Calculated properties

1. Li2VF5·H2O [P-1]: r2SCAN+U V local moment 1.51 μ_B
2. NiNa4SeO6 [C2]: HSE06 hybrid DFT calculated E_gap 3.33 eV
3. Ga3CoHf4 [Pmm2]: r2SCAN meta-GGA ⟨q_Bader⟩(Hf) 1.38 e, ⟨q_Bader⟩(Co) -1.48 e, ⟨q_Bader⟩(Ga) -1.35 e
4. Cu6Ni6Ca [Immm]: r2SCAN meta-GGA Fermi-level DOS projected onto Ca 3d orbitals (per eV per Ca atom) 0.12, Fermi-level DOS projected onto Ni 3d orbitals (per eV per Ni atom) 0.98, Fermi-level DOS projected onto Cu 3d orbitals (per eV per Cu atom) 0.14
5. Ga5Au3Ba2 [Ibam]: r2SCAN meta-GGA resistivity–mean free path product along the worst axis 29.2 ×10⁻¹⁶ Ω m²
6. Ni2YGe [Pnma]: r2SCAN meta-GGA ratio of absorption cross-section to particle volume for a small sphere suspended in water at wavelengths of 400 to 700 nm 18 μm²/μm³, ratio of absorption cross-section to particle volume for a small sphere suspended in water at wavelengths of 700 to 1350 nm 4.0 μm²/μm³
7. RhNi9Fe2 [P4/mmm]: r2SCAN meta-GGA ratio of absorption cross-section to particle volume for a small sphere suspended in water at wavelengths of 400 to 700 nm 11 μm²/μm³, ratio of absorption cross-section to particle volume for a small sphere suspended in water at wavelengths of 700 to 1350 nm 3.6 μm²/μm³
8. Ga6IrSr2 [P-3m1]: r2SCAN meta-GGA absolute value of the nuclear quadrupole coupling constant of gallium 37.4 MHz, highest NQR transition frequency for Ga 18.7 MHz